Al$_2$PtHf (Cmcm) | r2SCAN meta-GGA | average QTAIM charge of Hf: 1.52 e | average QTAIM charge of Pt: -3.90 e | average QTAIM charge of Al: 1.19 e
Ti3V2Si3 (P63/mcm) | r2SCAN meta-GGA | Fermi-level DOS projected onto Ti 3d orbitals (per eV per Ti atom): 0.66 | Fermi-level DOS projected onto V 3d orbitals (per eV per V atom): 0.60 | Fermi-level DOS projected onto Si 3p orbitals (per eV per Si atom): 0.045